Calculations on Pt4AgZn5 (space group P4/mmm) with DFT-r2SCAN yield a density of states within about 0.4 eV of the Fermi energy of 0.231 states/eV per atom.

With DFT-PBEsol, we obtain for a neutral Ir-site vacancy (VIr) in Sc<sub>2</sub>IrCu intermetallic (space group #123) (32-atom cell) a density of states within about 0.4 eV of the Fermi energy of 0.661 states/eV per atom.

With DFT-PBEsol, we obtain for a neutral Nb vacancy in TiNbGe (space group P-62m) (27-atom cell) a density of states within about 0.4 eV of the Fermi energy of 0.637 states/eV per atom.

Calculations on a neutral Pd-site vacancy (VPd) in Fe<sub>3</sub>PtPd<sub>2</sub> intermetallic (space group #47) (36-atom cell) with DFT-PBEsol yield a density of states within about 0.4 eV of the Fermi energy of 0.799 states/eV per atom, a spin polarisation of the electronic states near the Fermi level of -50.65 %, a total spin magnetic moment of the cell of 58.64 Bohr magnetons and a highest spin magnetic moment among all atomic sites of 3.019 Bohr magnetons.

Calculations on W-site vanadium in ZnWN<sub>2</sub> (zinc tungsten nitride) (space group #186) (1 in 8) with DFT-r2SCAN yield a density of states within about 0.4 eV of the Fermi energy of 0.086 states/eV per atom.

Calculations on IrNiGe<sub>2</sub>Si<sub>2</sub> (space group #166) with BLYP yield a density of states within about 0.4 eV of the Fermi energy of 0.326 states/eV per atom.

Calculations on Co substituting for Ru (site 2 of 3) in V2Mn3Ru3 (space group R3m) (1 in 12) with DFT-PBEsol (remark: doubtful) yield a density of states within about 0.4 eV of the Fermi energy of 0.872 states/eV per atom, a spin polarisation of the electronic states near the Fermi level of 51.72 %, a total spin magnetic moment of the cell of 27.48 Bohr magnetons and a highest spin magnetic moment among all atomic sites of 2.986 Bohr magnetons.

Calculations on a neutral Mo vacancy in Hf2Mo3Cr (space group R-3m) (24-atom cell) with DFT-PBEsol yield a density of states within about 0.4 eV of the Fermi energy of 0.872 states/eV per atom.

Calculations on Ta5V5Si6 (space group Amm2) with optB88-vdW yield a density of states within about 0.4 eV of the Fermi energy of 0.707 states/eV per atom.

Calculations on Mn-site Sn (SnMn) in MnAl (manganese aluminum) (space group #221) (1 in 16) with DFT-HSE06 yield a density of states within about 0.4 eV of the Fermi energy of 0.340 states/eV per atom, a spin polarisation of the electronic states near the Fermi level of -47.09 % and a highest spin magnetic moment among all atomic sites of 4.093 Bohr magnetons.

With DFT-r2SCAN, we obtain for a neutral N interstitial defect (N<sub>i</sub>) in HfCrAl<sub>4</sub> intermetallic (space group #51) (24-atom cell) a density of states within about 0.4 eV of the Fermi energy of 0.395 states/eV per atom, a spin polarisation of the electronic states near the Fermi level of -21.92 %, a total spin magnetic moment of the cell of 6.018 Bohr magnetons and a highest spin magnetic moment among all atomic sites of 1.733 Bohr magnetons.

Calculations on Zr-site Cd (CdZr) in beta-zirconium monosilicide (12.5% Cd) with DFT-PBEsol yield a density of states within about 0.4 eV of the Fermi energy of 0.398 states/eV per atom.